DFT results

- gallium arsenide (GaAs), Te_As–Vac_Ga complex, charge -1, spin 1/2, about Cs symmetry, nucleus: As with 4 Ga at 2.45 to 2.48 Å, 4.06 Å from the atom with the most spin, mean of 2 alike: HSE06 (remark: sensitive to the k-mesh; the isotropic part lacks core polarization; in a test radical the isotropic part was over 25% off the all-electron value) isotropic ⁷⁵As hyperfine coupling a 20.7 MHz, axial ⁷⁵As hyperfine coupling b (A∥ = a + 2b) 19.0 MHz